Simulation summary

With HSE06, we obtain for HgHf2TiS6 (R-3) a calculated band gap of 0.73 eV.
With r2SCAN+rVV10, we obtain for indium(I) chloride (Fm-3m, no. 225) a density of 3.96 g/cm³ and a cohesive energy of 2.89 eV/atom. When InCl (P213) is measured, the density is 4180 kg/m³, or 4.18 g/cm³ (298 K) and the cohesive energy is 2.95 eV per atom.
Calculations on EuCo2GeSi (I4mm) with r2SCAN (remark: the magnetic order is undecided) yield a magnetic moment of 0.00 μB/atom.
With r2SCAN, we obtain for the (11-20) surface of Cu2ZrSn (P63/mmc, no. 194) (remark: on (11−20), nearest to Cu and Zr) an energy of CH4's fragments side by side in r2SCAN of -0.33 eV.
With our DFT code (PBEsol), we obtain for WS2: monolayer WS2 with 4 O added and 1 S removed, structure 87910e an energy from the start of -5.06 eV.
With r2SCAN, we obtain for B2 LaIn a formation energy of -0.64 eV/atom.
With r2SCAN, we obtain for the (100) surface of Ac3Au2Si2 (C2/m, no. 12) a surface energy of 0.54 J/m2.
Calculations on the (010) surface of KNb2O4 (Pmm2, no. 25) (another cut) with r2SCAN yield a surface energy of 0.98 J/m2.
Calculations on the (111) surface of MgCuGe (P4/nmm, no. 129) with PBE yield a work function of 4.30 eV.
With r2SCAN+rVV10, we obtain for CaLuPt (Cmcm, no. 63) a volume of 27.5 Å³/atom.
With r2SCAN+rVV10, we obtain for LaMgI5 (Cmcm) a calculated band gap of 2.19 eV.
With r2SCAN+rVV10, we obtain for copper thiophosphate (P63mc, no. 186) a formation energy of -0.36 eV/atom.
With r2SCAN, we obtain for K7LiSc8Cl16F16 (C2) a volume of 21.9 Å³/atom.
With our DFT code (PBEsol), we obtain for Si: silicon with 2 B and 1 Pt added, and 1 Si removed, in charge state −2, structure f37cb0 an energy from the start of 0.06 eV.
Calculations on Li4O(OH)2 (I4/mmm, no. 139) with r2SCAN yield a calculated band gap of 4.66 eV.
Calculations on Pt replacing Ta (Pt_Ta) in Pb3Ta4O13 (R3m, no. 160) with the study of a defect (r2SCAN, against HSE06's band edges) yield a defect's formation energy in mid-gap, under the growth that favours it of 0.37 eV, a peak of the defect's emission of 1.97 eV and a defect's classical barrier to capture of 0.88 eV.
With r2SCAN, we obtain for Hf4CS (P-6m2) a density of 11.87 g/cm³, an energy above competing phases of 31 meV/atom, a cohesive energy of 6.96 eV/atom and a states at Fermi level of 0.30 per eV per atom.
With PBE, we obtain for LiBaPtGe (P21/m, no. 11) a magnetic moment of 0.00 μB/atom.
With r2SCAN, we obtain for BaPbTi2O6 (R3m, no. 160) a formation energy of -2.98 eV/atom.
With VASP (PBEsol with hybrid band edges), we obtain for Ga-doped Ge with a doping level of 10^20.42 cm⁻³ and a growth temperature of 700 °C a log10 of the holes per cm³ of 20.42 and a log10 of the solubility per cm³ of 20.49.
With r2SCAN, we obtain for La3Ni4Si4 (Immm, no. 71) a volume of 18.5 Å³/atom.
Calculations on CuAlTeSe (I212121) with r2SCAN+D4 yield a magnetic moment of 0.00 μB/atom.
With r2SCAN, we obtain for CsNaPd4Ge4 (Pmc21) a density of 6.38 g/cm³, a cohesive energy of 3.82 eV/atom and a states at Fermi level of 0.116 per eV per atom.
Calculations on CdCl2 (C2/m) with r2SCAN+D4, averaged at 300 K yield a mean hole mass of 3.36 mₑ.